With HSE06 on r2SCAN geometries, we obtain for an O atom (neighbours Zn at 1.91 Å (which has 4 O), In at 2.06 Å (5 O), In at 2.14 Å (4 O); 3.15 Å from the defect) at an O vacancy (charge 0; the missing O was bonded to 1 In and 3 Zn; nearest metals In at 1.4 Å, Zn at 1.9 Å, Zn at 2.0 Å, Zn at 2.2 Å and Zn at 3.2 Å) in amorphous InGaZnO_x (In/Ga/Zn molar ratio 2/1/3) (remark: such values missed their lab check; a learned potential made the glass) a C_Q (e²qQ/h) of ¹⁷O of 5.11 MHz and a quadrupole asymmetry parameter η of 0.40.

Calculations on Pb on As's site in monoclinic As2Se3 (P21/c) (on the 4e site with 3 Se neighbours at a mean 2.43 Å, in the growth that favours it most, with chemical potentials relative to the elements of -1.33 eV for Pb and -0.34 eV for As) with r2SCAN+rVV10 with HSE06 band edges (remark: not checked against measurements) yield a defect formation energy ΔHD,q (q = +1, EF = EV) of 0.65 eV, a defect formation energy ΔHD,q (q = -1, EF = EV) of 1.55 eV and a formation energy for EF in the middle of the band gap of 0.55 eV.